rev-vdW-DF2 predicts that CH2CCH2 adsorbed on Mo(111) has a d_min(C–Mo), adsorbate C to surface Mo of 2.23 Å, a longest carbon-hydrogen bond length in the adsorbate of 1.11 Å and a maximum C–C bond distance in the adsorbate of 1.48 Å.